Compound; Symmetry; Functional; Bulk modulus B [GPa]; measured
tetragonal Li2Ba4OF8; P4/mmm; r²SCAN; 60; -
hcp Ir; -; PBEsol; 385; Ir (phase not stated): bulk modulus 355 GPa (298 K, isothermal)
K2YPd5As2; I4/mmm; r²SCAN; 26; -
monoclinic Ca4Nb2O9; P21/c; r²SCAN; 136; -